Simulation summary

isolated neutral Rb–Au atom pair, lowest electronic state found, interaction energy divided by the bare nuclear Coulomb repulsion
functional: scalar-relativistic r²SCAN
remark: not checked against measurements
interatomic screening function at 0.35 Å separation: 0.0827
interatomic screening function at 0.4 Å separation: 0.0652
interatomic screening function at 0.45 Å separation: 0.0516
interatomic screening function at 0.5 Å separation: 0.0407
interatomic screening function at 0.6 Å separation: 0.0262
interatomic screening function at 0.7 Å separation: 0.0178

isolated neutral Pt–Hg atom pair, lowest electronic state found, interaction energy divided by the bare nuclear Coulomb repulsion
functional: scalar-relativistic r²SCAN
remark: not checked against measurements; lacks spin-orbit coupling, which matters here
interatomic screening function at 2 Å separation: 5.69e-05
interatomic screening function at 2.2 Å separation: 4.68e-07
interatomic screening function at 2.4 Å separation: -2.07e-05

isolated neutral Na–Re atom pair, lowest electronic state found, interaction energy divided by the bare nuclear Coulomb repulsion
functional: scalar-relativistic r²SCAN
remark: not checked against measurements
interatomic screening function at 0.25 Å separation: 0.166
interatomic screening function at 0.3 Å separation: 0.127
interatomic screening function at 0.35 Å separation: 0.0983
interatomic screening function at 0.4 Å separation: 0.0780
interatomic screening function at 0.45 Å separation: 0.0628
interatomic screening function at 0.5 Å separation: 0.0507

an isolated pair of neutral Be and Zn atoms, lowest electronic state found, the interaction energy over the bare nuclei's repulsion
functional: scalar-relativistic r²SCAN
remark: not checked against measurements
interatomic screening function at 2.4 Å separation: -0.000147

isolated neutral Ru–Pt atom pair, lowest electronic state found, interaction energy divided by the bare nuclear Coulomb repulsion
functional: scalar-relativistic r²SCAN
remark: not checked against measurements
interatomic screening function at 0.9 Å separation: 0.00753
interatomic screening function at 1 Å separation: 0.00503

isolated neutral S–I atom pair, lowest electronic state found, interaction energy divided by the bare nuclear Coulomb repulsion
functional: scalar-relativistic r²SCAN
remark: not checked against measurements
interatomic screening function at 1.2 Å separation: 0.00701
interatomic screening function at 1.3 Å separation: 0.00504
interatomic screening function at 1.4 Å separation: 0.00349
interatomic screening function at 1.5 Å separation: 0.00230
interatomic screening function at 1.6 Å separation: 0.00142
interatomic screening function at 1.8 Å separation: 0.000318

isolated neutral S–Cs atom pair, lowest electronic state found, interaction energy divided by the bare nuclear Coulomb repulsion
functional: scalar-relativistic r²SCAN
remark: not checked against measurements
interatomic screening function at 1.2 Å separation: 0.00755
interatomic screening function at 1.3 Å separation: 0.00551
interatomic screening function at 1.4 Å separation: 0.00393
interatomic screening function at 1.5 Å separation: 0.00278
interatomic screening function at 1.6 Å separation: 0.00193
interatomic screening function at 1.8 Å separation: 0.000825

isolated neutral K–Hf atom pair, lowest electronic state found, interaction energy divided by the bare nuclear Coulomb repulsion
functional: scalar-relativistic r²SCAN
remark: not checked against measurements; lacks spin-orbit coupling, which matters here
interatomic screening function at 1.6 Å separation: 0.00114
interatomic screening function at 1.8 Å separation: 0.000613
interatomic screening function at 2 Å separation: 0.000329
interatomic screening function at 2.2 Å separation: 0.000175
interatomic screening function at 2.4 Å separation: 8.23e-05
interatomic screening function at 2.6 Å separation: 2.14e-05

isolated neutral Fe–Hg atom pair, lowest electronic state found, interaction energy divided by the bare nuclear Coulomb repulsion
functional: scalar-relativistic r²SCAN
remark: not checked against measurements
interatomic screening function at 0.8 Å separation: 0.0119
interatomic screening function at 0.9 Å separation: 0.00818
interatomic screening function at 1 Å separation: 0.00576
interatomic screening function at 1.1 Å separation: 0.00409
interatomic screening function at 1.2 Å separation: 0.00294
interatomic screening function at 1.3 Å separation: 0.00212

an isolated pair of neutral As and Hg atoms, lowest electronic state found, the interaction energy over the bare nuclei's repulsion
functional: scalar-relativistic r²SCAN
remark: not checked against measurements
interatomic screening function at 0.8 Å separation: 0.0120
interatomic screening function at 0.9 Å separation: 0.00838
interatomic screening function at 1 Å separation: 0.00582
interatomic screening function at 1.1 Å separation: 0.00400
interatomic screening function at 1.2 Å separation: 0.00276
interatomic screening function at 1.3 Å separation: 0.00191

isolated neutral La–Ta atom pair, lowest electronic state found, interaction energy divided by the bare nuclear Coulomb repulsion
functional: scalar-relativistic r²SCAN
remark: not checked against measurements; r2SCAN's free La atom has a configuration that isn't the lowest in CCSD(T); lacks spin-orbit coupling, which matters here
interatomic screening function at 1.8 Å separation: 0.000129
interatomic screening function at 2 Å separation: -3e-05
interatomic screening function at 2.2 Å separation: -0.000107

isolated neutral B–W atom pair, lowest electronic state found, interaction energy divided by the bare nuclear Coulomb repulsion
functional: scalar-relativistic r²SCAN
remark: not checked against measurements
interatomic screening function at 0.45 Å separation: 0.0668
interatomic screening function at 0.5 Å separation: 0.0540
interatomic screening function at 0.6 Å separation: 0.0364

isolated neutral I–Lu atom pair, lowest electronic state found, interaction energy divided by the bare nuclear Coulomb repulsion
functional: scalar-relativistic r²SCAN
remark: not checked against measurements
interatomic screening function at 0.4 Å separation: 0.0607
interatomic screening function at 0.45 Å separation: 0.0469
interatomic screening function at 0.5 Å separation: 0.0370
interatomic screening function at 0.6 Å separation: 0.0240
interatomic screening function at 0.7 Å separation: 0.0160
interatomic screening function at 0.8 Å separation: 0.0108

isolated neutral Si–Y atom pair, lowest electronic state found, interaction energy divided by the bare nuclear Coulomb repulsion
functional: scalar-relativistic r²SCAN
remark: not checked against measurements
interatomic screening function at 0.5 Å separation: 0.0701
interatomic screening function at 0.6 Å separation: 0.0472
interatomic screening function at 0.7 Å separation: 0.0336
interatomic screening function at 0.8 Å separation: 0.0251
interatomic screening function at 0.9 Å separation: 0.0191
interatomic screening function at 1 Å separation: 0.0143

an isolated pair of neutral Xe and Tl atoms, lowest electronic state found, the interaction energy over the bare nuclei's repulsion
functional: scalar-relativistic r²SCAN
remark: not checked against measurements; lacks spin-orbit coupling, which matters here
interatomic screening function at 3.25 Å separation: 1.64e-06
interatomic screening function at 3.5 Å separation: -2.05e-06

isolated neutral N–Y atom pair, lowest electronic state found, interaction energy divided by the bare nuclear Coulomb repulsion
functional: scalar-relativistic r²SCAN
remark: not checked against measurements
interatomic screening function at 0.15 Å separation: 0.347
interatomic screening function at 0.2 Å separation: 0.270
interatomic screening function at 0.25 Å separation: 0.218
interatomic screening function at 0.3 Å separation: 0.174
interatomic screening function at 0.35 Å separation: 0.138
interatomic screening function at 0.4 Å separation: 0.111

isolated neutral Te–Hg atom pair, lowest electronic state found, interaction energy divided by the bare nuclear Coulomb repulsion
functional: scalar-relativistic r²SCAN
remark: not checked against measurements
interatomic screening function at 0.9 Å separation: 0.00837
interatomic screening function at 1 Å separation: 0.00591
interatomic screening function at 1.1 Å separation: 0.00415
interatomic screening function at 1.2 Å separation: 0.00290
interatomic screening function at 1.3 Å separation: 0.00202
interatomic screening function at 1.4 Å separation: 0.00141

an isolated pair of neutral C and Kr atoms, lowest electronic state found, the interaction energy over the bare nuclei's repulsion
functional: scalar-relativistic r²SCAN
remark: not checked against measurements
interatomic screening function at 1.5 Å separation: 0.00203
interatomic screening function at 1.6 Å separation: 0.00135
interatomic screening function at 1.8 Å separation: 0.000554
interatomic screening function at 2 Å separation: 0.000155
interatomic screening function at 2.2 Å separation: -3.15e-05
interatomic screening function at 2.4 Å separation: -0.000101

isolated neutral Mn–Hg atom pair, lowest electronic state found, interaction energy divided by the bare nuclear Coulomb repulsion
functional: scalar-relativistic r²SCAN
remark: not checked against measurements
interatomic screening function at 2.2 Å separation: 9.74e-05
interatomic screening function at 2.4 Å separation: 3.69e-05
interatomic screening function at 2.6 Å separation: 6.84e-06
interatomic screening function at 2.8 Å separation: -7.15e-06

isolated neutral In–Pt atom pair, lowest electronic state found, interaction energy divided by the bare nuclear Coulomb repulsion
functional: scalar-relativistic r²SCAN
remark: not checked against measurements
interatomic screening function at 0.9 Å separation: 0.00783
interatomic screening function at 1 Å separation: 0.00551

isolated neutral Pd–Sn atom pair, lowest electronic state found, interaction energy divided by the bare nuclear Coulomb repulsion
functional: scalar-relativistic r²SCAN
remark: not checked against measurements
interatomic screening function at 0.35 Å separation: 0.0931
interatomic screening function at 0.4 Å separation: 0.0734
interatomic screening function at 0.45 Å separation: 0.0596
interatomic screening function at 0.5 Å separation: 0.0493
interatomic screening function at 0.6 Å separation: 0.0337
interatomic screening function at 0.7 Å separation: 0.0225

an isolated pair of neutral Si and Lu atoms, lowest electronic state found, the interaction energy over the bare nuclei's repulsion
functional: scalar-relativistic r²SCAN
remark: not checked against measurements
interatomic screening function at 1.2 Å separation: 0.00399
interatomic screening function at 1.3 Å separation: 0.00276
interatomic screening function at 1.4 Å separation: 0.00190
interatomic screening function at 1.5 Å separation: 0.00129
interatomic screening function at 1.6 Å separation: 0.000847
interatomic screening function at 1.8 Å separation: 0.000267

isolated neutral Pd–Ta atom pair, lowest electronic state found, interaction energy divided by the bare nuclear Coulomb repulsion
functional: scalar-relativistic r²SCAN
remark: not checked against measurements
interatomic screening function at 0.4 Å separation: 0.0626
interatomic screening function at 0.45 Å separation: 0.0488
interatomic screening function at 0.5 Å separation: 0.0381
interatomic screening function at 0.6 Å separation: 0.0245
interatomic screening function at 0.7 Å separation: 0.0162
interatomic screening function at 0.8 Å separation: 0.0108

isolated neutral Cl–Os atom pair, lowest electronic state found, interaction energy divided by the bare nuclear Coulomb repulsion
functional: scalar-relativistic r²SCAN
remark: not checked against measurements
interatomic screening function at 0.3 Å separation: 0.121
interatomic screening function at 0.35 Å separation: 0.0947
interatomic screening function at 0.4 Å separation: 0.0749
interatomic screening function at 0.45 Å separation: 0.0594
interatomic screening function at 0.5 Å separation: 0.0474
interatomic screening function at 0.6 Å separation: 0.0314